DFT results

ZrTiPd in P4/nmm | MACE-MPA-0 (machine-learned potential) | isotropic shear modulus μ (Hill approximation): 35.23 GPa | VRH Young's modulus: 96.47 GPa | C11: 163.1 GPa | C12: 86.10 GPa | C13: 113.6 GPa | C33: 159.3 GPa
GaGeSbSe in P3m1, no. 156 | DFT (LDA) | isotropic shear modulus μ (Hill approximation): 21.04 GPa | VRH Young's modulus: 52.33 GPa | C11: 98.73 GPa | C12: 23.85 GPa | C13: 24.58 GPa | C33: 26.95 GPa
SrLaSi2 in Pmc21 | MACE-MPA-0 (machine-learned potential) | isotropic shear modulus μ (Hill approximation): 36.07 GPa | VRH Young's modulus: 88.16 GPa | Poisson's ratio νH in the Hill approximation: 0.222 | isotropic aggregate VP: 4.754 km/s | isotropic aggregate VS: 2.842 km/s | Debye temperature ΘD from the average sound velocity: 314.9 K
CaINSr in P-6m2, no. 187 | PET-OMat-S (machine-learned potential) | isotropic shear modulus μ (Hill approximation): 26.97 GPa | VRH Young's modulus: 67.47 GPa | C11: 89.78 GPa | C12: 32.48 GPa | C13: 19.54 GPa | C33: 84.76 GPa
BiSbSeTe2 in P2/m, no. 10 | PET-OMAD-S+D3(BJ) (machine-learned potential) | isotropic shear modulus μ (Hill approximation): 20.94 GPa | VRH Young's modulus: 54.48 GPa | highest zone-center phonon frequency of the computed cell: 164.4 cm-1 | ΔE_mix vs. R-3m Sb2SeTe2 and R-3m Bi2SeTe2: -0.258 meV atom⁻¹ | Poisson's ratio νH in the Hill approximation: 0.301
AlGa5P2Sb4 in P3m1, no. 156 | DFT (PBEsol) | isotropic shear modulus μ (Hill approximation): 33.39 GPa | VRH Young's modulus: 84.22 GPa | C11: 105.8 GPa | C12: 36.87 GPa | C13: 30.29 GPa | C33: 122.7 GPa
PtTa4 in R-3m, no. 166 | PET-OMat-S (machine-learned potential) | isotropic shear modulus μ (Hill approximation): 58.09 GPa | VRH Young's modulus: 159.5 GPa | C11: 286.4 GPa | C12: 183.4 GPa | C13: 156.3 GPa | C33: 324.8 GPa
MoNiTi in Fmmm, no. 69 | EAM (force field) | isotropic shear modulus μ (Hill approximation): 77.67 GPa | VRH Young's modulus: 202.9 GPa | Poisson's ratio νH in the Hill approximation: 0.306 | isotropic aggregate VP: 6.047 km/s | isotropic aggregate VS: 3.197 km/s | Debye temperature ΘD from the average sound velocity: 433.8 K
Al2GaPSb2 in P3m1, no. 156 | DFT (LDA) | isotropic shear modulus μ (Hill approximation): 37.15 GPa | VRH Young's modulus: 93.38 GPa | C11: 119.2 GPa | C12: 38.92 GPa | C13: 32.66 GPa
CGe2Pb5 in I-42m, no. 121 | PET-MAD-S 1.6 (machine-learned potential) | isotropic shear modulus μ (Hill approximation): 20.39 GPa | VRH Young's modulus: 53.67 GPa | C11: 69.90 GPa | C12: 40.54 GPa | C13: 38.04 GPa | C33: 65.67 GPa
CaO3Zr in R3c, no. 161 | rigid-ion Morse (force field) | isotropic shear modulus μ (Hill approximation): 87.68 GPa | VRH Young's modulus: 227.1 GPa | C11: 314.5 GPa | C12: 138.1 GPa | C13: 137.2 GPa | C33: 227.4 GPa; vs observed: CaO3Zr (Pnma): Young's modulus = 180 GPa (ceramic)
CoNbNi3Rh in R3m, no. 160 | PET-OMat-S (machine-learned potential) (remark: not the ground state) | isotropic shear modulus μ (Hill approximation): 102.3 GPa | VRH Young's modulus: 263.8 GPa | highest zone-center phonon frequency of the computed cell: 406.0 cm-1 | ΔE_mix vs. F-43m NbRhNi4 and F-43m NbRhCo4: 17.00 meV atom⁻¹ | Poisson's ratio νH in the Hill approximation: 0.289 | isotropic aggregate VP: 5.973 km/s